Q: What does r²SCAN give for ScGe3 (No. 63)?
A: The ΔHf is -0.38 eV atom⁻¹.

Q: What does HSE06 give for NiCuAgF6 (No. 163)?
A: The theoretical minimum direct energy gap is 1.18 eV.

Q: What does r2SCAN+U+rVV10 give for CrNaCs2Br6 (No. 164)?
A: The Curie–Weiss temperature is -9.7 K.

Q: What does r²SCAN give for Ta4GeC2N (P-6m2)?
A: The free-carrier plasma frequency is 5.20 eV, the rms Fermi velocity ⟨v_F²⟩^(1/2) is 6.37 ×10⁵ m/s, the ρλ is 12.0 ×10⁻¹⁶ Ω m², the minimum unscreened plasma frequency is 3.80 eV, the maximum plasma energy ħω_p is 5.77 eV and the product of bulk resistivity and mean free path (ρ0λ) along the optimal axis is 10.1 ×10⁻¹⁶ Ω m².

Task: estimate the r²SCAN result for Mg24Dy5 (No. 217).
Answer: average Bader volume of Dy 25.6 Å^3 and average Bader volume of Mg 20.9 Å^3

Task: estimate the r²SCAN result for Sc3Y5 (No. 65).
Answer: net magnetization 0.00 μB/atom

Task: estimate the r²SCAN result for the 121Sb Mössbauer spectrum of TiInSbO6 (No. 163).
Answer: Sb Mössbauer isomer shift with respect to InSb 8.24 mm/s, e²qQ for Sb -1.52 mm/s, zz component of the Sb electric-field-gradient tensor in its principal axis system 3.48 ×10²¹ V/m² and ηQ(Sb) 0.00

Task: estimate the r2SCAN+U+rVV10 result for VRbI3 (No. 185).
Answer: magnitude of the V spin magnetic moment with spin-orbit coupling 2.66 μB

Q: What does r²SCAN give for CuIrMg2 (No. 123)?
A: The N(EF) including spin-orbit coupling is 0.32 per eV per atom and the cohesive energy per atom with spin-orbit coupling (SOC) is 3.67 eV atom⁻¹.

Q: What does r2SCAN+rVV10 give for FrBCl4 (No. 31)?
A: The average partial charge on francium by Bader partitioning is 0.91 e, the average partial charge on boron by Bader partitioning is 2.04 e and the average partial charge on chlorine by Bader partitioning is -0.74 e.

Q: What does r²SCAN give for CoSc3La (No. 221)?
A: The Sc–Co nearest-neighbor distance is 2.49 angstrom and the La–Sc nearest-neighbor distance is 3.52 angstrom.

Q: What does r²SCAN give for In5Cu2La (No. 71)?
A: The volume per atom is 22.3 Å³ per atom.

Task: estimate the r²SCAN result for ZnAuAg2Ca4 (No. 166).
Answer: free-carrier plasma frequency 5.30 eV, rms Fermi velocity ⟨v_F²⟩^(1/2) 5.84 ×10⁵ m/s, ρλ 11.4 ×10⁻¹⁶ Ω m², minimum unscreened plasma frequency 5.13 eV, maximum plasma energy ħω_p 5.38 eV and product of bulk resistivity and mean free path (ρ0λ) along the optimal axis 11.1 ×10⁻¹⁶ Ω m²

Q: What does r2SCAN+rVV10 give for AmBrCl2 (No. 6)?
A: The conduction-band effective mass is 24.00 m_0.

Task: estimate the r2SCAN+rVV10 result for NpLi2Cs2Se4 (No. 12).
Answer: conduction-band effective mass 7.20 m_0

Q: What does r2SCAN+U+rVV10 give for VRbCl3 (No. 194)?
A: The unsigned quadrupole coupling constant (QCC) of V is 0.353 MHz, the position of the highest-frequency peak in the vanadium NQR spectrum is 0.076 MHz, the zz component of the Cl electric-field-gradient tensor in its principal axis system is -5.84 ×10²¹ V/m², the ηQ(Cl) is 0.42, the unsigned quadrupole coupling constant (QCC) of Cl is 11.5 MHz and the position of the highest-frequency peak in the chlorine NQR spectrum is 5.94 MHz.

Task: estimate the r²SCAN result for Ga5RuSc (No. 123) (remark: metallic, and in good metals electrons carry most of the heat).
Answer: bulk/shear modulus ratio 2.07, longitudinal sound velocity 4.96 km s⁻¹, transverse elastic wave velocity vt 2.69 km s⁻¹, average elastic wave velocity vm 3.00 km s⁻¹, TD 348 K and minimum phonon thermal conductivity 0.87 W m⁻¹ K⁻¹

Q: What does r²SCAN give for Y6SbS5 (C2/m)?
A: The average Bader volume of Y is 15.7 Å^3, the average Bader volume of Sb is 37.7 Å^3 and the average Bader volume of S is 27.8 Å^3.

Task: estimate the r²SCAN result for Cu3Ca2Si2 (No. 12).
Answer: N(EF) 0.40 per eV per atom

Task: estimate the HSE06 result for C40H24F4N2O8Rh2 (No. 2).
Answer: theoretical electronic band gap 2.08 eV

Q: What does r²SCAN give for YCoC6N6 (No. 194)?
A: The Y 4d electron count per atom (filled states) is 1.2, the occupied Y 4d band center relative to the valence band maximum is -3.36 eV, the Co 3d electron count per atom (filled states) is 7.6, the occupied Co 3d band center relative to the valence band maximum is -1.65 eV, the C 2p electron count per atom (filled states) is 2.4 and the occupied C 2p band center relative to the valence band maximum is -2.74 eV.

Task: estimate the r²SCAN result for Ta2V3B2 (C2/m).
Answer: 400–700 nm absorption cross section per volume of a sphere in water in the small-particle limit 11 μm²/μm³ and 700–1350 nm absorption cross section per volume of a sphere in water in the small-particle limit 4.8 μm²/μm³

Q: What does r²SCAN give for AlZrY2N (No. 123)?
A: The average partial charge on yttrium by Bader partitioning is 1.47 e, the average partial charge on zirconium by Bader partitioning is 1.02 e, the average partial charge on aluminum by Bader partitioning is -1.90 e and the average partial charge on nitrogen by Bader partitioning is -2.06 e.

Task: estimate the r²SCAN result for Ti10Ge3Si3 (No. 189).
Answer: reflectance at 450 nm 48 %, reflectance at 550 nm 55 %, reflectance at 633 nm 56 % and reflectance at 650 nm 56 %